Relaxed structures from a DFT study of these cases:
- an O vacancy with added H near the interface of amorphous HfO2 on amorphous InGaZnO4
- an O vacancy near the interface of amorphous HfO2 on amorphous InGaZnO4

They can include metastable forms and reference structures, such as a clean host or a free molecule. Learned potentials proposed many of the starting structures, and made any amorphous part.

A periodic cell (Ga20HHf40In20O159Zn20, charge +1), relaxed in r2SCAN:
260
Lattice="11 0 0 0 11 0 0 0 26.3517" pbc="T T T"
O 7.848 1.04 0.045
O 6.05 8.397 0.103
In 1.71 9.316 0.234
O 4.366 5.712 0.445
O 5.155 0.091 0.457
Ga 0.878 4.342 0.712
O 3.436 8.278 0.669
In 9.507 2.185 0.877
O 10.377 5.606 0.898
Zn 5.235 2.026 0.994
O 0.211 7.976 1.114
O 7.624 9.793 1.528
Zn 7 7.562 1.62
O 7.193 5.474 1.698
In 4.834 9.596 1.833
In 1.893 1.067 1.917
In 9.704 9.602 1.866
O 0.757 10.315 1.854
O 0.757 2.863 1.982
O 1.846 5.382 1.983
Zn 7.272 0.618 2.071
O 3.669 2.186 2.204
In 3.638 6.63 2.212
O 6.625 2.461 2.348
Ga 9.001 5.547 2.273
O 8.812 7.501 2.316
Ga 0.66 6.792 2.473
O 9.262 0.876 2.626
O 9.227 3.69 2.655
O 5.362 7.784 2.783
Zn 2.976 3.804 2.921
Zn 6.172 4.251 2.869
O 3.212 10.48 2.852
O 1.99 7.853 3.14
O 5.863 10.902 3.413
O 4.514 4.949 3.482
Ga 1.619 9.646 3.591
Zn 4.246 0.979 3.731
O 10.471 5.964 3.652
Zn 8.132 2.504 3.847
In 0.126 3.881 3.783
O 10.361 9.356 3.938
O 1.248 0.686 4.09
O 7.683 6.05 4.507
In 9.148 7.667 4.529
In 10.221 0.453 4.595
O 2.017 4.044 4.601
In 5.807 7.241 4.748
Ga 6.857 10.443 4.865
O 3.694 6.909 5.003
O 7.309 8.712 4.989
O 6.792 3.317 5.063
O 8.202 0.747 5.226
O 10.235 2.702 5.214
O 3.782 1.788 5.414
O 2.087 9.514 5.452
In 3.643 4.894 5.58
Ga 7.293 4.881 5.876
In 2.049 0.706 6.093
Zn 5.466 2.219 6.114
Ga 3.036 8.114 6.18
O 5.664 5.667 6.325
O 6.037 0.166 6.366
O 9.963 7.624 6.469
O 0.002 10.857 6.514
O 4.785 8.598 6.742
Zn 0.419 8.915 6.774
Ga 10.674 3.18 6.943
Ga 7.81 1.075 7.087
O 8.404 4.982 7.341
O 0.137 4.886 7.424
O 1.849 7.576 7.462
Ga 4.927 10.256 7.528
O 1.04 2.041 7.628
O 3.266 4.608 7.615
Ga 9.806 6.202 7.578
Zn 5.634 7.082 7.685
O 3.194 10.861 7.743
O 6.52 2.296 7.762
O 9.247 2.273 7.774
O 8.546 10.751 8.133
Zn 1.758 5.767 8.177
In 10.488 0.549 8.478
O 7.288 7.412 8.599
In 7.831 3.582 8.903
O 0.65 9.7 8.875
Zn 2.136 2.517 9.095
O 5.811 10.534 9.103
Ga 4.285 4.677 9.219
O 4.581 6.623 9.241
In 7.629 9.309 9.244
O 10.36 6.784 9.31
Ga 2.434 10.157 9.29
Zn 5.589 1.533 9.526
O 4.011 2.806 9.562
O 6.16 4.631 9.786
Ga 10.954 8.436 10.043
O 3.683 9.062 10.069
O 2.534 5.578 10.165
O 2.107 0.627 10.319
O 9.266 4.051 10.351
O 10.225 1.147 10.503
O 7.226 2.195 10.46
In 6.416 6.682 10.46
Ga 3.292 7.279 10.577
O 9.341 9.191 10.567
Ga 9.694 5.78 10.755
O 1.491 3.121 10.867
O 1.431 7.993 11.085
O 6.58 8.851 11.09
Ga 5.03 9.959 11.129
O 5.062 0.79 11.354
In 8.413 0.872 11.463
O 8.234 6.551 11.471
In 3.376 1.965 11.581
Zn 0.76 0.311 11.687
In 10.585 3.073 11.712
Ga 1.962 4.771 11.822
Zn 6.693 3.543 11.853
O 0.046 5.24 11.883
O 4.718 6.736 11.938
O 3.604 3.963 12.222
In 8.552 8.463 12.42
O 0.108 9.78 12.611
Ga 4.993 5.025 12.742
O 4.372 9.441 12.787
Ga 0.977 8.153 12.942
O 8.026 10.633 13.008
O 10.681 1.488 13.115
O 7.817 2.332 13.113
O 2.474 0.904 13.195
O 1.997 6.428 13.259
O 10.315 7.351 13.401
Zn 5.513 8.081 13.442
H 8.473 2.964 13.53
O 1.22 3.78 13.526
O 7.322 7.881 13.939
Zn 3.248 10.25 14.039
Zn 10.137 10.65 13.967
O 9.57 4.174 14.069
Hf 0.057 5.518 14.059
Hf 1.319 2.021 14.425
O 4.383 5.384 14.595
O 1.898 8.654 14.581
Hf 7.3 0.807 14.698
O 5.562 2.164 15.122
Hf 2.971 6.914 15.106
Zn 8.263 6.878 15.218
O 4.693 8.027 15.297
O 8.839 10.702 15.446
O 0.544 0.117 15.462
Hf 5.644 4.141 15.503
O 7.344 5.063 15.531
O 1.486 5.589 15.713
O 5.968 10.705 15.748
O 8.323 2.179 15.785
O 2.779 2.464 15.83
O 9.954 6.017 15.864
O 3.236 10.605 15.948
O 0.045 2.584 15.976
Hf 9.168 4.053 16.127
Hf 4.417 1.125 16.533
Hf 9.92 0.973 16.599
Hf 1.376 9.601 16.614
Hf 5.816 8.87 16.729
O 7.597 7.945 16.805
O 2.407 7.709 17.026
O 10.787 8.2 17.084
O 5.334 4.244 17.401
Hf 0.558 6.346 17.401
Hf 1.675 3.223 17.461
O 10.817 4.291 17.541
O 8.246 4.542 17.913
O 5.143 7.293 17.924
O 10.406 10.512 17.901
O 5.773 1.38 18.017
O 3.39 2.167 18.24
Hf 9.056 8.71 18.169
O 9.298 1.941 18.288
Hf 6.714 5.955 18.306
O 2.217 10.19 18.282
O 5.042 9.822 18.429
O 2.042 5.056 18.482
O 7.9 10.309 18.554
O 0.948 1.917 18.703
Hf 3.523 8.4 18.987
Hf 5.125 3.084 19.181
O 8.064 7.149 19.193
Hf 9.785 3.776 19.272
O 10.547 6.032 19.273
O 1.624 7.692 19.608
Hf 6.264 0.159 19.725
Hf 9.622 0.426 19.661
Hf 2.487 0.748 19.681
O 5.806 5.147 19.802
O 9.952 8.758 19.994
O 6.779 2.4 20.143
O 4.493 1.19 20.343
Hf 1.372 5.703 20.342
O 8.573 4.75 20.511
O 0.454 0.082 20.597
O 4.218 7.494 20.624
O 2.951 9.831 20.567
O 0.394 3.991 20.69
O 9.626 2.202 20.768
O 4.069 3.747 20.796
O 8.065 0.116 20.91
Hf 9.245 6.668 20.911
Hf 0.77 9.039 21.02
O 2.214 1.91 21.374
O 5.939 9.851 21.395
Hf 4.633 5.635 21.64
Hf 7.493 3.466 21.707
O 0.165 6.962 21.714
O 7.863 7.785 21.839
Hf 0.339 2.219 21.871
O 2.51 5.859 21.978
Hf 4.152 9.161 22.243
Hf 4.072 2.262 22.324
O 6.498 5.13 22.317
Hf 7.873 9.732 22.396
O 2.056 8.627 22.578
O 10.032 9.497 22.556
O 4 0.154 22.816
O 6.111 2.36 22.84
O 8.966 5.645 22.845
O 5.062 7.334 23.065
O 4.126 4.236 23.226
O 8.643 2.894 23.269
O 0.562 0.794 23.436
O 0.369 3.38 23.501
Hf 7.233 6.684 23.541
Hf 1.515 6.906 23.454
O 8.484 0.068 24.002
O 7.219 8.72 24.105
O 3.209 2.046 24.261
Hf 9.665 4.404 24.344
Hf 10.369 10.387 24.361
O 3.935 9.222 24.49
O 6.09 0.274 24.551
Hf 7.237 1.993 24.594
O 0.077 5.997 24.605
O 2.949 6.315 24.694
Hf 4.093 0.198 24.859
O 5.875 5.817 24.89
O 0.595 8.604 24.877
Hf 1.173 2.033 24.997
Hf 4.007 4.343 25.2
O 8.473 6.302 25.257
Hf 4.574 7.407 25.333
O 8.229 3.58 25.641
O 5.546 3.013 25.687
Hf 7.259 10.01 25.779
O 10.757 0.79 25.903
O 10.741 3.344 25.916
Hf 10.143 7.26 25.877
O 9.278 9.225 25.896
O 2.26 3.664 25.997
O 2.357 0.374 26.107
Zn 6.939 4.913 26.235

A periodic cell (Ga20HHf40In20O159Zn20, charge +1), relaxed in r2SCAN:
260
Lattice="11 0 0 0 11 0 0 0 26.3517" pbc="T T T"
O 7.867 1.046 0.048
O 6.048 8.4 0.116
In 1.718 9.31 0.246
O 5.17 0.082 0.46
O 4.365 5.707 0.454
Ga 0.86 4.339 0.72
O 3.433 8.262 0.678
In 9.52 2.17 0.89
O 10.368 5.599 0.889
Zn 5.225 2.022 0.998
O 0.205 7.964 1.123
O 7.621 9.788 1.534
Zn 6.971 7.506 1.612
O 7.173 5.434 1.702
In 4.835 9.568 1.827
O 0.733 10.299 1.849
In 1.871 1.045 1.908
In 9.687 9.573 1.864
O 0.738 2.842 1.98
O 1.831 5.362 1.997
Zn 7.261 0.606 2.064
O 3.648 2.154 2.194
Ga 8.988 5.521 2.241
In 3.631 6.599 2.236
O 6.624 2.433 2.336
O 8.785 7.469 2.302
Ga 0.645 6.773 2.477
O 9.254 0.865 2.639
O 9.221 3.672 2.643
O 5.353 7.754 2.798
O 3.191 10.444 2.83
Zn 2.946 3.771 2.91
Zn 6.184 4.212 2.916
O 1.976 7.831 3.137
O 5.836 10.872 3.392
O 4.496 4.88 3.472
O 10.45 5.94 3.647
Ga 1.601 9.621 3.579
Zn 4.213 0.936 3.712
Zn 8.142 2.456 3.833
In 0.101 3.857 3.785
O 10.331 9.307 3.929
O 1.227 0.626 4.094
O 7.658 6.014 4.535
In 9.12 7.621 4.521
In 10.193 0.398 4.59
O 1.987 3.995 4.598
In 5.783 7.206 4.772
Ga 6.835 10.397 4.832
O 6.767 3.295 5
O 3.663 6.816 4.951
O 7.292 8.672 4.988
O 8.165 0.702 5.21
O 10.208 2.643 5.191
O 3.734 1.738 5.391
O 2.051 9.438 5.441
In 3.638 4.805 5.568
Ga 7.259 4.825 5.88
Zn 5.43 2.176 6.039
In 2.021 0.629 6.094
Ga 2.983 8.011 6.122
O 5.974 0.1 6.322
O 5.627 5.597 6.322
O 9.924 7.54 6.475
O 10.958 10.768 6.495
O 4.749 8.469 6.7
Zn 0.391 8.826 6.762
Ga 10.661 3.065 6.929
Ga 7.743 0.999 7.064
O 0.083 4.778 7.426
O 8.341 4.918 7.378
O 1.824 7.449 7.418
Ga 4.877 10.144 7.454
O 1.013 1.934 7.616
O 3.271 4.512 7.602
Ga 9.777 6.112 7.573
O 9.21 2.185 7.746
O 6.471 2.277 7.663
Zn 5.514 6.956 7.724
O 3.145 10.722 7.711
Zn 1.738 5.631 8.109
O 8.462 10.626 8.059
In 10.406 0.411 8.445
O 7.173 7.291 8.638
O 0.613 9.559 8.825
In 7.822 3.471 8.872
O 5.739 10.401 9.037
Zn 2.034 2.263 9.177
In 7.564 9.199 9.213
Ga 4.178 4.517 9.291
O 4.523 6.42 9.291
O 10.285 6.665 9.321
Ga 2.397 9.983 9.262
Zn 5.505 1.38 9.411
O 3.951 2.654 9.536
O 6.116 4.459 10.04
Ga 10.909 8.335 10.031
O 3.658 8.885 10.028
O 2.409 5.393 10.147
O 7.207 1.927 10.186
O 2.181 0.451 10.303
O 10.115 0.989 10.412
In 6.355 6.605 10.518
O 9.3 9.098 10.54
O 8.954 3.981 10.615
Ga 3.171 7.127 10.583
Ga 9.628 5.697 10.783
O 1.379 2.743 10.971
O 1.388 7.898 11.06
O 6.528 8.792 11.093
Ga 4.946 9.84 11.103
O 5.104 0.665 11.316
In 8.309 0.652 11.309
O 8.192 6.52 11.506
Zn 0.659 0.615 11.558
In 3.419 1.813 11.574
Zn 6.833 3.372 11.585
Ga 1.741 4.396 11.677
O 10.988 5.175 11.916
O 4.622 6.718 11.922
O 3.572 3.896 12.084
In 9.839 3.213 12.43
In 8.553 8.426 12.432
O 0.31 9.955 12.564
O 7.842 2.232 12.847
O 4.262 9.393 12.786
H 6.093 4.439 12.947
Ga 4.582 5.146 12.857
Ga 1.052 8.316 12.94
O 8.133 10.55 12.996
O 10.779 1.563 13.21
O 2.675 1.021 13.352
O 2.027 6.687 13.4
O 10.372 7.487 13.372
Zn 5.546 8.23 13.504
O 1.317 3.936 13.59
O 7.307 7.83 13.928
Zn 10.231 10.701 13.913
O 9.631 4.401 14.116
Hf 0.2 5.713 14.096
Zn 3.292 10.315 14.125
Hf 1.431 2.137 14.445
Hf 7.404 0.96 14.592
O 4.319 5.478 14.678
O 1.885 8.835 14.721
O 5.66 2.314 15.083
Hf 2.988 7.114 15.218
Zn 8.303 6.985 15.275
O 4.736 8.173 15.346
O 8.938 10.857 15.376
O 0.649 0.267 15.515
Hf 5.684 4.262 15.525
O 7.375 5.189 15.571
O 8.415 2.319 15.709
O 6.069 10.843 15.695
O 1.544 5.722 15.787
O 2.871 2.612 15.869
O 10.018 6.148 15.885
O 0.125 2.728 15.977
O 3.351 10.708 16.045
Hf 9.22 4.18 16.157
Hf 4.5 1.262 16.514
Hf 9.99 1.103 16.564
Hf 1.368 9.734 16.676
O 7.65 8.131 16.786
Hf 5.864 9.043 16.765
O 2.446 7.832 17.121
O 10.827 8.301 17.131
O 5.377 4.306 17.42
Hf 1.724 3.329 17.49
Hf 0.6 6.453 17.468
O 10.858 4.399 17.568
O 8.281 4.638 17.917
O 5.205 7.393 17.92
O 10.439 10.62 17.882
O 5.805 1.456 18.036
Hf 9.085 8.809 18.185
O 9.332 2.05 18.261
O 3.426 2.256 18.273
Hf 6.718 6.039 18.334
O 2.248 10.279 18.34
O 2.079 5.147 18.531
O 5.099 9.899 18.497
O 7.936 10.417 18.569
O 0.982 2.011 18.718
Hf 3.539 8.495 19.02
Hf 5.151 3.156 19.209
O 8.086 7.239 19.184
Hf 9.809 3.866 19.282
O 10.563 6.104 19.307
Hf 9.633 0.53 19.642
O 1.633 7.764 19.645
Hf 2.517 0.839 19.697
Hf 6.292 0.234 19.765
O 5.801 5.228 19.816
O 9.973 8.828 20.011
O 6.808 2.469 20.166
O 4.523 1.259 20.373
Hf 1.389 5.774 20.387
O 8.562 4.828 20.497
O 0.45 0.167 20.607
O 4.233 7.561 20.645
O 2.972 9.905 20.604
O 0.407 4.06 20.718
O 9.63 2.291 20.76
O 4.091 3.801 20.821
O 8.104 0.175 20.931
Hf 9.258 6.728 20.92
Hf 0.772 9.121 21.052
O 2.231 1.972 21.409
O 5.966 9.914 21.427
Hf 7.539 3.525 21.73
Hf 4.646 5.691 21.662
O 0.17 7.016 21.746
Hf 0.346 2.27 21.882
O 7.872 7.822 21.856
O 2.531 5.921 22.01
Hf 4.097 2.314 22.349
O 6.505 5.168 22.329
Hf 4.162 9.208 22.263
Hf 7.888 9.774 22.402
O 2.068 8.683 22.599
O 10.06 9.53 22.569
O 4.012 0.201 22.838
O 8.966 5.647 22.841
O 6.145 2.41 22.857
O 5.071 7.366 23.085
O 4.135 4.274 23.241
O 8.694 2.901 23.269
O 0.566 0.826 23.442
O 0.397 3.413 23.518
Hf 1.517 6.962 23.479
Hf 7.244 6.709 23.563
O 8.5 0.105 24.006
O 7.236 8.753 24.115
O 3.237 2.091 24.298
Hf 9.669 4.431 24.36
Hf 10.38 10.415 24.377
O 3.95 9.247 24.505
O 6.103 0.302 24.56
Hf 7.28 1.997 24.584
O 0.084 6.02 24.611
O 2.943 6.334 24.714
Hf 4.104 0.222 24.877
O 5.885 5.844 24.904
O 0.602 8.621 24.886
Hf 1.18 2.054 25.001
Hf 3.988 4.35 25.212
O 8.485 6.322 25.252
Hf 4.574 7.413 25.339
O 8.222 3.6 25.626
O 5.554 3.054 25.723
Hf 7.254 10.022 25.791
O 10.775 0.801 25.917
O 10.73 3.343 25.918
Hf 10.14 7.274 25.878
O 9.284 9.244 25.902
O 2.247 3.677 26.015
O 2.361 0.372 26.111
Zn 6.848 4.831 26.258

A periodic cell (Ga20HHf40In20O159Zn20, charge +1), relaxed in r2SCAN:
260
Lattice="11 0 0 0 11 0 0 0 26.3517" pbc="T T T"
O 7.844 1.041 0.044
O 6.049 8.399 0.105
In 1.71 9.318 0.238
O 4.368 5.71 0.44
O 5.155 0.09 0.453
Ga 0.88 4.345 0.716
O 3.434 8.277 0.667
In 9.498 2.19 0.875
O 10.378 5.607 0.895
Zn 5.239 2.025 0.994
O 0.207 7.977 1.12
O 7.621 9.793 1.53
Zn 6.986 7.547 1.62
O 7.183 5.464 1.7
In 4.835 9.594 1.832
In 1.892 1.066 1.923
In 9.7 9.601 1.866
O 0.757 10.312 1.856
O 0.765 2.866 1.985
O 1.841 5.384 1.99
Zn 7.273 0.618 2.078
O 3.671 2.184 2.203
In 3.634 6.622 2.203
O 6.63 2.458 2.342
Ga 8.996 5.541 2.252
O 8.799 7.492 2.313
Ga 0.655 6.795 2.482
O 9.266 0.873 2.619
O 9.226 3.687 2.64
O 5.348 7.778 2.785
O 3.213 10.479 2.85
Zn 2.974 3.802 2.924
Zn 6.169 4.24 2.888
O 1.992 7.849 3.144
O 5.856 10.899 3.407
O 4.508 4.947 3.489
O 10.457 5.959 3.649
Ga 1.627 9.644 3.589
Zn 4.246 0.981 3.731
In 0.116 3.88 3.777
Zn 8.148 2.497 3.852
O 10.345 9.343 3.935
O 1.248 0.676 4.088
O 7.638 6.042 4.518
In 9.122 7.655 4.523
In 10.218 0.438 4.587
O 2.005 4.024 4.603
In 5.778 7.213 4.75
Ga 6.847 10.423 4.857
O 6.783 3.3 5.046
O 3.675 6.878 5.028
O 7.283 8.689 4.984
O 8.195 0.722 5.212
O 10.198 2.691 5.184
O 3.775 1.799 5.413
O 2.095 9.508 5.45
In 3.609 4.865 5.603
Ga 7.263 4.859 5.877
In 2.052 0.691 6.091
Zn 5.476 2.19 6.103
Ga 3.03 8.106 6.188
O 6.023 0.148 6.353
O 5.619 5.608 6.356
O 9.952 7.609 6.457
O 0.009 10.847 6.5
O 4.78 8.584 6.741
Zn 0.405 8.903 6.762
Ga 10.644 3.162 6.917
Ga 7.817 1.04 7.076
O 8.412 4.951 7.305
O 0.147 4.867 7.366
Ga 9.81 6.17 7.548
O 1.835 7.563 7.454
Ga 4.931 10.241 7.534
O 1.037 2.042 7.596
O 3.176 4.522 7.664
Zn 5.642 7.074 7.679
O 9.245 2.234 7.757
O 6.529 2.263 7.751
O 3.203 10.863 7.75
O 8.566 10.699 8.084
Zn 1.707 5.795 8.23
In 10.496 0.526 8.463
O 7.295 7.395 8.581
Zn 2.241 2.815 8.836
O 0.658 9.673 8.843
In 7.814 3.572 8.888
O 5.841 10.518 9.093
Ga 4.342 4.686 9.186
O 4.551 6.616 9.215
In 7.655 9.287 9.235
O 10.434 6.734 9.275
Ga 2.43 10.153 9.289
Zn 5.618 1.526 9.522
O 4.055 2.811 9.533
O 6.178 4.677 9.674
Ga 10.981 8.399 10.009
O 3.695 9.045 10.036
O 9.391 4.042 10.15
O 2.489 5.609 10.171
O 2.058 0.544 10.382
In 6.428 6.665 10.446
O 10.141 1.048 10.485
O 7.217 2.251 10.481
O 9.364 9.103 10.536
Ga 3.294 7.277 10.576
O 1.534 3.136 10.71
Ga 9.722 5.744 10.715
O 1.437 8.007 11.101
O 6.585 8.824 11.075
Ga 5.033 9.936 11.104
O 5.046 0.768 11.316
In 10.626 2.947 11.448
O 8.258 6.495 11.432
In 8.309 0.861 11.518
In 3.324 1.93 11.48
Zn 0.714 0.219 11.692
Ga 1.935 4.737 11.785
O 0.009 5.136 11.895
O 4.721 6.697 11.915
Zn 6.665 3.399 12.077
O 3.567 3.931 12.197
In 8.584 8.418 12.404
Ga 4.957 4.985 12.723
O 0.059 9.744 12.661
O 4.367 9.407 12.762
O 10.706 1.527 13.049
Ga 0.968 8.147 12.955
O 8.116 10.521 13.024
O 7.718 2.171 13.133
O 2.513 0.928 13.201
O 1.96 6.415 13.281
O 10.33 7.288 13.398
Zn 5.529 8.069 13.425
O 1.211 3.782 13.54
H 8.998 3.454 13.704
O 7.327 7.77 13.882
Zn 10.065 10.692 13.947
Zn 3.283 10.269 14.019
O 9.414 4.234 14.124
Hf 0.107 5.491 14.061
Hf 1.322 2.007 14.408
O 4.372 5.393 14.58
O 1.901 8.658 14.582
Hf 7.303 0.906 14.707
Hf 2.977 6.937 15.113
O 5.56 2.216 15.162
Zn 8.287 6.897 15.229
O 4.701 8.039 15.286
O 0.537 0.152 15.452
Hf 5.633 4.187 15.53
O 8.828 10.78 15.47
O 1.499 5.595 15.732
O 5.93 10.736 15.719
O 8.317 2.252 15.842
O 2.769 2.465 15.833
O 7.302 5.174 15.762
O 9.968 5.976 15.855
O 3.221 10.615 15.933
O 0.032 2.639 15.957
Hf 9.144 4.082 16.286
Hf 4.413 1.137 16.531
Hf 9.933 1.012 16.608
Hf 1.376 9.628 16.598
Hf 5.82 8.915 16.706
O 7.621 8.035 16.765
O 2.418 7.72 17.027
O 10.793 8.196 17.074
O 5.26 4.252 17.412
Hf 0.588 6.361 17.428
Hf 1.686 3.235 17.456
O 10.828 4.3 17.591
O 5.163 7.313 17.906
O 10.419 10.521 17.889
O 5.774 1.394 18.016
O 8.251 4.501 18.029
O 3.388 2.172 18.245
Hf 9.063 8.73 18.155
O 9.318 1.955 18.315
Hf 6.706 5.958 18.27
O 2.223 10.196 18.272
O 5.046 9.84 18.417
O 2.06 5.069 18.492
O 7.915 10.331 18.566
O 0.951 1.92 18.689
Hf 3.536 8.409 18.974
O 8.084 7.136 19.15
Hf 5.123 3.089 19.184
Hf 9.833 3.764 19.344
O 10.567 6.031 19.3
O 1.631 7.694 19.593
Hf 6.274 0.177 19.726
Hf 9.634 0.42 19.665
Hf 2.493 0.751 19.674
O 5.832 5.147 19.79
O 9.957 8.768 19.991
O 6.782 2.4 20.146
O 4.497 1.2 20.343
Hf 1.392 5.71 20.357
O 0.472 0.078 20.593
O 8.626 4.745 20.578
O 4.226 7.494 20.608
O 2.962 9.832 20.556
O 0.44 3.985 20.721
O 9.66 2.184 20.792
O 4.074 3.762 20.799
O 8.072 0.13 20.916
Hf 9.251 6.687 20.914
Hf 0.783 9.039 21.01
O 2.227 1.905 21.373
O 5.94 9.865 21.389
Hf 4.642 5.65 21.639
Hf 7.472 3.475 21.709
O 0.175 6.974 21.717
O 7.85 7.797 21.823
Hf 0.361 2.204 21.895
O 2.524 5.882 21.991
Hf 4.156 9.171 22.239
Hf 4.074 2.269 22.327
O 6.504 5.145 22.317
Hf 7.875 9.742 22.394
O 2.061 8.642 22.575
O 10.028 9.503 22.557
O 4.002 0.16 22.816
O 6.107 2.361 22.846
O 8.981 5.698 22.874
O 5.061 7.345 23.061
O 4.131 4.244 23.225
O 8.634 2.922 23.266
O 0.581 0.786 23.449
O 0.368 3.374 23.515
Hf 7.242 6.699 23.548
Hf 1.516 6.925 23.464
O 8.488 0.084 24
O 7.229 8.729 24.106
O 3.213 2.054 24.265
Hf 9.667 4.412 24.349
Hf 10.367 10.39 24.365
O 6.091 0.277 24.55
O 3.936 9.227 24.49
Hf 7.241 1.996 24.594
O 0.084 6.001 24.613
O 2.949 6.32 24.697
Hf 4.094 0.202 24.86
O 5.879 5.825 24.885
O 0.598 8.607 24.878
Hf 1.176 2.035 25.013
Hf 4.006 4.345 25.198
O 8.469 6.308 25.279
Hf 4.574 7.41 25.329
O 8.234 3.58 25.647
O 5.551 3.021 25.689
Hf 7.257 10.015 25.784
O 10.753 0.794 25.907
O 10.742 3.348 25.922
Hf 10.142 7.262 25.88
O 9.28 9.232 25.898
O 2.262 3.666 26.002
O 2.357 0.378 26.11
Zn 6.926 4.905 26.236
